Simulation summary

We ran B2GP-PLYP-D3(BJ)//ωB97X-D3(BJ) on the gas-phase dissociative electron attachment e⁻ + GeH2(SMe2) → GeH(SMe2) + H⁻ (remark: not checked against measurements) and found that its thermochemical threshold Eth(0 K) is 2.38 eV.

When the gas-phase dissociative ionization e⁻ + AsH2(OiPr) → AsH2⁺ + OiPr + 2 e⁻ is calculated with ωB97M-V//ωB97X-D3(BJ) (remark: not checked against measurements), the thermochemical threshold Eth(0 K) is 12.13 eV.